First-principles data

PBEsol gives SrGe3Si (space group I4mm) an electronic DOS in a window of about ±0.2 eV centered on the Fermi energy of 0.399 states/eV per atom, an unscreened plasma energy averaged over polarisation directions of 6.251 eV, a basal-plane Drude plasma energy ħω_p of 7.365 eV, an intraband plasma energy for polarisation parallel to the c axis of 2.953 eV, a direction-averaged ρλ of 11.56 10⁻¹⁶ Ω m² and a resistivity–mean free path product in the basal plane of 8.744 10⁻¹⁶ Ω m². HSE06 gives CuZnGa (space group P-62m) an electronic DOS in a window of about ±0.2 eV centered on the Fermi energy of 0.196 states/eV per atom. LDA predicts that Ga3Ge (space group Fm-3m) (remark: doubtful: the k-mesh, or the interpolation on it, may be too coarse) has an electronic DOS in a window of about ±0.2 eV centered on the Fermi energy of 0.346 states/eV per atom and a Fermi-surface average of v_F of 13.33 10⁵ m/s. mTASK gives HgCuSTe (space group R3m) an electronic DOS in a window of about ±0.2 eV centered on the Fermi energy of 0.577 states/eV per atom. HSE06 gives Y2VCu3 (space group R-3m) (with the lattice vectors of Y2VIr3) an electronic DOS in a window of about ±0.2 eV centered on the Fermi energy of 0.438 states/eV per atom, an electron spin polarization in an energy window around E_F of -31.75 % and a largest atomic spin magnetic moment of 2.737 μB. LDA gives HgSnS2 (space group R-3m) an electronic DOS in a window of about ±0.2 eV centered on the Fermi energy of 0.201 states/eV per atom. revTPSS predicts that Sn3Ge2C (space group I-4m2) (-2% uniaxial strain along [001]) has an electronic DOS in a window of about ±0.2 eV centered on the Fermi energy of 0.146 states/eV per atom. optB88-vdW gives InGeBi (space group Cm) an electronic DOS in a window of about ±0.2 eV centered on the Fermi energy of 0.542 states/eV per atom and a Fermi-surface average of v_F of 9.873 10⁵ m/s.